Computed values

We ran DD-RSH-CAM on ordered In₀.₂₅Al₀.₇₅Te [P6₃mc] and found that its computed bandgap is 1.6 eV.

When ordered Mg₀.₂₅Hg₀.₅Zn₀.₂₅Te [P3m1] (using the CdHg₂ZnTe₄ cell parameters) is calculated with r2SCAN+SOC, the computed bandgap is 0.2 eV.

We ran PBEsol on Al2ZrO5 [Cmcm] and found that its computed bandgap is 4.8 eV.

When ordered SnSe₀.₅S₁.₅ [R3̄m] is calculated with mBJ, the computed bandgap is 1.6 eV.